First-principles data

Gd-doped layered hexagonal GaN (41.7% of cation sites, layers held flat), zero stress, one Ga28Gd20N48 special quasirandom structure (SQS)
functional: DFT-LDA
remark: not checked against measurements
a lattice parameter: 3.622 Å
lattice constant c: 4.791 Å

(La, F) co-doped anatase TiO2 (1 La_Ti + 1 F_O in 8 f.u.), most stable of the configurations considered, cell and ions relaxed without stress, Cm (No. 8), a ≤ b along the ideal anatase axes
functional: DFT-LDA
remark: not checked against measurements; functionals give different space groups
unit cell parameter a: 3.740 Å
b lattice parameter: 3.750 Å
lattice parameter c: 10.245 Å
V per formula unit: 35.91 Å^3
maximum lattice angle deviation from 90°: 1.3 °

zinc blende AlN with Zr on 6.25% of the cation sites and compensating vacancies on 2.08% of the cation sites, stress-free, one quasi-random Al44Zr3N48 cell
functional: DFT (r2SCAN)
remark: not checked against measurements
a lattice parameter: 4.412 Å

wurtzite ZnO with Li on 25% of the cation sites and Ga on 25% of the cation sites, stress-free, one quasi-random Zn24Li12Ga12O48 cell
functional: DFT (PBEsol)
remark: not checked against measurements
a lattice parameter: 3.196 Å
lattice constant c: 5.120 Å

Be-doped wurtzite ZnO with Be on 8.33% of cation sites, (0001) epitaxial film, +2% biaxial strain, alloy modeled by one Zn44Be4O48 SQS
functional: DFT-LDA
remark: not checked against measurements
a lattice parameter: 3.204 Å
lattice constant c: 4.979 Å

Ba2TiO4 in the Ruddlesden-Popper structure, (001) film at +2% biaxial strain, space group Cmcm, the ideal Ruddlesden-Popper cell's axes a ≤ b
functional: r2SCAN+rVV10
remark: not checked against measurements
unit cell parameter a: 4.080 Å
b lattice parameter: 4.080 Å
lattice parameter c: 13.083 Å
V per formula unit: 108.91 Å^3
average bond angle at anions shared by neighboring octahedra: 174.6 °

zinc blende Al0.67Sc0.33N with substitutional O on 12.5% of anions, charge-compensated by cation vacancies on 4.17% of the cation sublattice, zero stress, one Al30Sc16N42O6 special quasirandom structure (SQS)
functional: DFT (PBEsol)
remark: not checked against measurements
a lattice parameter: 4.517 Å

LuPdGa2 in Cmcm, orthorhombic, a < c < b
functional: DFT (r2SCAN)
unit-cell parameter a: 4.338 Å
b-axis lattice constant: 9.954 Å
lattice parameter c: 6.529 Å